DFT results

Q: What does vdW-DF-C09 give for Mo3Ir (space group Pm-3n)?
A: The average DOS within approximately ±0.4 eV of the Fermi level is 1.117 states/eV per atom.

Q: What does DFT-PBEsol give for tetragonal MgCdSSe (space group P-4m2)?
A: The calculated lowest direct bandgap is 1.639 eV.